First-principles data

crystal	system	functional	remark	bond dissociation energy at 0 K [eV]
gas-phase dissociation AlMe2(dmp) → AlMe2 + dmp	dmp: 3-dimethylaminopropyl	B2GP-PLYP-D3(BJ)//ωB97X-D3(BJ)	not checked against measurements	4.35
the gas-phase dissociation RuF(OH) → RuF + OH	-	PBE0-D3(BJ)//ωB97X-D3(BJ)	not checked against measurements	4.07
gas-phase dissociation AlEtCl2 → AlEtCl + Cl	-	ωB97M-V//ωB97X-D3(BJ)	not checked against measurements	5.17
gas-phase dissociation PCl2(OEt) → PCl(OEt) + Cl	-	B2GP-PLYP-D3(BJ)//ωB97X-D3(BJ)	not checked against measurements	3.50